near-interface V_S–F defect in an a-SiO2/ML MoS2 stack, 1.5 Å into the monolayer MoS2 from interface 1; HSE06+D3(BJ) (remark: one site in one model; shallow levels aren't counted); stable charge q (EF at the ML MoS2 VBM): 1 e; stable defect charge at EC − EF = 0 in 1L MoS2: -1 e